Simulation summary

Crystal	Symmetry	Method	V/N [Å³/atom]
Au2Cs4SbAs	Amm2	DFT-LDA	34.9